First-principles data

We ran r2SCAN+U on Fe1 Ge1 O4 Zn1 in P4₁22, no. 91 and found that its E_form is -1.75 eV/atom.